Simulation summary

Task: estimate the HSE06 result for rhombohedral SnGe$_3$PbC$_5$ (R3m).
Answer: density of states within about 0.4 eV of the Fermi level 0.187 states/eV per atom

Q: What does HISS give for rhombohedral Hf$_4$Ti$_4$C$_5$ (R3m)?
A: The density of states within about 0.4 eV of the Fermi level is 0.307 states/eV per atom.

Q: What does HSE06 give for substitutional Ni on the Pt site (NiPt) in trigonal Sc$_3$Ru$_2$Pt (P$\bar{3}$m1) (site fraction 1/6)?
A: The density of states within about 0.4 eV of the Fermi level is 0.335 states/eV per atom.

Task: estimate the vdW-DF result for tetragonal MnIr$_7$ (I4/mmm).
Answer: density of states within about 0.4 eV of the Fermi level 0.978 states/eV per atom and largest spin moment on one atom 3.080 μB

Q: What does r²SCAN-L give for tetragonal Sc$_2$AuAg$_3$ (P4mm)?
A: The density of states within about 0.4 eV of the Fermi level is 0.406 states/eV per atom.

Q: What does PBEsol give for a neutral H interstitial defect (H$_{i}$) in trigonal CsLiHgF$_6$ (P312) (simulation box of 27 atoms) (remark: doubtful: the cells may differ in a second way, such as a distortion that only some of them made, so their differences needn't come from the stated change)?
A: The density of states within about 0.4 eV of the Fermi level is 0.447 states/eV per atom.

Q: What does HSE06 give for substitutional P on the N site (PN) (site 2 of 2) in trigonal Nb$_8$CN$_3$ (P$\bar{3}$m1) (site fraction 1/12)?
A: The density of states within about 0.4 eV of the Fermi level is 0.349 states/eV per atom.

Task: estimate the HISS result for neutral In on the Bi site (InBi) (site 1 of 2) in hexagonal Ni$_2$InBi (P$\bar{6}$m2) (simulation box of 36 atoms).
Answer: density of states within about 0.4 eV of the Fermi level 0.354 states/eV per atom

Q: What does OFR2 give for a neutral Pd vacancy defect (VPd) in cubic TlPdF$_3$ (Pm$\bar{3}$m) (simulation box of 40 atoms)?
A: The density of states within about 0.4 eV of the Fermi level is 0.220 states/eV per atom.

Q: What does HSE03 give for substitutional C on the B site (CB) (site 2 of 2) in hexagonal TaNb$_2$AlB$_8$ (P6/mmm) (site fraction 1/32)?
A: The density of states within about 0.4 eV of the Fermi level is 0.235 states/eV per atom.

Q: What does HSE06 give for substitutional Ta on the Zr site (TaZr) (14-fold site) in kappa-phase Zr$_9$Mo$_4$O$_3$ (site fraction 1/18)?
A: The density of states within about 0.4 eV of the Fermi level is 0.477 states/eV per atom.

Q: What does r²SCAN+SOC give for substitutional Si on the Ga site (SiGa) (7-fold site) in monoclinic Ba$_4$Ga$_2$O (P2$_1$/m) (site fraction 1/8)?
A: The density of states within about 0.4 eV of the Fermi level is 0.681 states/eV per atom.

Q: What does r2SCAN give for a neutral Hf vacancy defect (VHf) (site 1 of 3) in rhombohedral Hf$_2$S$_3$ (R$\bar{3}$) (simulation box of 30 atoms)?
A: The density of states within about 0.4 eV of the Fermi level is 0.329 states/eV per atom.

Q: What does WC give for PdAu5 (P2/m)?
A: The density of states within about 0.4 eV of the Fermi level is 0.305 states/eV per atom.

Task: estimate the TASK result for neutral Rh on the Ge site (RhGe) in tetragonal CaPdRhGe$_2$ (I$\bar{4}$m2) (simulation box of 25 atoms).
Answer: density of states within about 0.4 eV of the Fermi level 0.459 states/eV per atom

Task: estimate the TM result for orthorhombic WGe$_2$ (tungsten digermanide) (Pnma).
Answer: density of states within about 0.4 eV of the Fermi level 0.136 states/eV per atom

Task: estimate the r²SCAN-L result for tetragonal MgZr$_2$In (I4/mmm).
Answer: density of states within about 0.4 eV of the Fermi level 0.897 states/eV per atom

Task: estimate the r²SCAN+SOC result for substitutional Cl on the Se site (ClSe) (site 2 of 2) in triclinic La$_6$IrP$_2$Se$_3$ (P$\bar{1}$) (site fraction 1/9).
Answer: density of states within about 0.4 eV of the Fermi level 0.542 states/eV per atom

Q: What does r2SCAN give for rhombohedral La$_8$As$_4$PSe$_3$ (R$\bar{3}$m)?
A: The density of states within about 0.4 eV of the Fermi level is 0.339 states/eV per atom.

Q: What does PBEsol give for neutral interstitial C (C$_{i}$) in trigonal Ta$_4$Nb$_4$CN$_3$ (P3m1) (simulation box of 48 atoms)?
A: The density of states within about 0.4 eV of the Fermi level is 0.419 states/eV per atom.

Q: What does r²SCAN+D3(BJ) give for a neutral Se vacancy defect (VSe) (next to 1 Sn and 2 Zr) in triclinic Hf$_2$ZrSn$_2$Se$_{10}$ (P$\bar{1}$) (simulation box of 30 atoms)?
A: The density of states within about 0.4 eV of the Fermi level is 0.188 states/eV per atom.

Task: estimate the r2SCAN result for Zn substituting for Ni in BaVNiAs2 (I-4m2) (1 in 5).
Answer: density of states within about 0.4 eV of the Fermi level 0.364 states/eV per atom, spin polarisation near the Fermi level 74.41 %, net spin moment of the cell 7 μB and largest spin moment on one atom 1.783 μB

Task: estimate the LDA result for substitutional Pb on the Ta site (PbTa) in rhombohedral TaS$_2$ (tantalum disulphide) (R$\bar{3}$m) (site fraction 1/8).
Answer: density of states within about 0.4 eV of the Fermi level 0.448 states/eV per atom

Q: What does TM give for substitutional S on the Se site (SSe) (site 2 of 2) in monoclinic PtSeTe (C2/m) (site fraction 1/12)?
A: The density of states within about 0.4 eV of the Fermi level is 0.332 states/eV per atom.

Q: What does HSE06 give for monoclinic Ni$_3$PtPd$_3$Al (C2/c) (remark: doubtful)?
A: The density of states within about 0.4 eV of the Fermi level is 0.301 states/eV per atom.

Q: What does r2SCAN give for substitutional Ga on the Ge site (GaGe) in tetragonal Pd$_2$Ge (I4/mmm) (site fraction 1/8)?
A: The density of states within about 0.4 eV of the Fermi level is 0.416 states/eV per atom.

Q: What does HSE06 give for a neutral Ba interstitial in Ba2MgZn3Ga4 (P-4m2) (30-atom cell)?
A: The density of states within about 0.4 eV of the Fermi level is 0.361 states/eV per atom.

Task: estimate the PBEsol result for substitutional Zn on the Cd site (ZnCd) in tetragonal BaPt$_2$Cd$_4$ (P4$_2$/mnm) (site fraction 1/16).
Answer: density of states within about 0.4 eV of the Fermi level 0.363 states/eV per atom

Task: estimate the r²SCAN+D3(BJ) result for Au substituting for Cu (site 2 of 2) in BaSr3Cu2 (C2/m) (1 in 12).
Answer: density of states within about 0.4 eV of the Fermi level 0.854 states/eV per atom

Q: What does PBEsol give for a neutral H interstitial defect (H$_{i}$) in monoclinic ScSeS (C2/m) (simulation box of 36 atoms)?
A: The density of states within about 0.4 eV of the Fermi level is 0.146 states/eV per atom.

Q: What does LAK give for a neutral Ge-on-Si antisite (site 5 of 7) in GeSi7C7Sn (Cm) (48-atom cell)?
A: The density of states within about 0.4 eV of the Fermi level is 0.072 states/eV per atom.

Q: What does OFR2 give for As substituting for S (site 6 of 8) in Hf2ZrTaS8 (Cm) (1 in 16)?
A: The density of states within about 0.4 eV of the Fermi level is 0.231 states/eV per atom.